First-principles data

Compound; Symmetry; Theory; Enthalpy of formation [eV/atom]
NbFe4Rh; F-43m; DFT-r2SCAN; -0.09
TiCoRhIr intermetallic; Pmmm; DFT-r2SCAN; -0.57
MnCo5Ga2 intermetallic; I4/mmm; DFT-r2SCAN; -0.14
Cu5Au6Si (copper gold silicide); Immm; DFT-r2SCAN; 0.00